First-principles data

interfacial Ge dangling bond (Si₂Ge back-bonds) at SiO<sub>2</sub> on unstrained Si<sub>0.25</sub>Ge<sub>0.75</sub>(001), Si<sub>0.25</sub>Ge<sub>0.75</sub> side of interface 1, d = 1.4 Å by HISS (remark: one site in one model; the same calculation in HSE06 failed its lab check on Si and SiC) => (+1/0) charge transition level above the VBM of Si<sub>0.25</sub>Ge<sub>0.75</sub> 0.05 eV, (0/-1) charge transition level above the VBM of Si<sub>0.25</sub>Ge<sub>0.75</sub> 0.78 eV